Simulation summary

When Th2Te5 (space group Cmcm) is calculated with r²SCAN+D4, the bandwidth of hyperbolic dispersion is 0.62 eV, the C* (CIE L*C*h) is 3, the lightness L* is 63, the CIELAB a* is 2, the color coordinate b* is -3 and the minimum plasma energy over polarizations is 0.23 eV.

We ran DFT (r2SCAN) on the (0001) surface of RbYTe2 (space group P63/mmc) and found that its specific surface energy is 0.40 J/m².

When BaMg(TeO3)2 (space group R-3) is calculated with DD-RSH-CAM with spin-orbit coupling, the computed DD-RSH-CAM minimum direct gap minus fundamental gap is 0.00 eV.

We ran Boltzmann equation in r²SCAN, with N's mass set to 28 on hexagonal YNbN2 (space group P6_3/mmc) (temperature: 300, mass of: N, mass: 28.0) (remark: without scattering by electrons) and found that its r2SCAN lattice thermal conductivity κ_lat in the b direction at room temperature from the Boltzmann transport equation with one element's mass altered is 39.07 W/mK and its κ_ph ∥ c (300 K, phonon BTE, DFT-r2SCAN, modified mass for one element) is 33.16 W/mK.

When orthorhombic LiGaGe2N4 (space group Pmn2_1) is calculated with hybrid DFT (HSE06), the total magnetic moment per atom is 0.00 Bohr magnetons per atom.

When monoclinic Mn4GaAl5 (space group C2/m) is calculated with DFT (r2SCAN), the bulk modulus B_0 is 92 GPa.

We ran Meep, on r²SCAN on RuGaAl (space group Fdd2) (gap: own, wavelength: 365, period: 100, width: 30, height: 150) and found that its wire-grid polarisation extinction ratio for 365 nm light is 36.6 dB and its TM transmittance of the wire-grid polarizer at 365 nm is 63 %.

We ran r²SCAN, from the optical spectrum on Sr6CaBi2F10 (space group Cmmm) and found that its Drude plasma frequency is 3.48 eV.

We ran r²SCAN+rVV10 on rhombohedral (PH4)Cl·3HF (space group R3) and found that its crystal density is 1.47 g/cm³, its energy above the convex hull of competing phases is 66 meV per atom and its atomization energy per atom is 2.92 eV atom⁻¹.

We ran DFT (r2SCAN) on cubic Sc2TcAl (space group Fm-3m) and found that its bulk modulus B_0 is 115 GPa.

When Na4MgAlAs3 (space group P21/c) is calculated with DFT (r2SCAN), the crystal density is 3.13 g/cm³, the energy above the convex hull of competing phases is 0 meV per atom and the atomization energy per atom is 2.73 eV atom⁻¹.

When rhombohedral CuCo2AuO4 (space group R-3m) is calculated with r²SCAN+U, the V/N is 10.4 Å³ per atom.